DFT results

Formula; Space group; Functional; Result
potassium protactinium fluoride (K3PaF8); I4/mmm; r²SCAN; bulk modulus 37 GPa
Tl2H2Te; R-3m; HSE; "computed minimum direct band gap 1.47 eV; computed band gap with SOC 0.20 eV; computed Eg^dir (with SOC) 1.01 eV"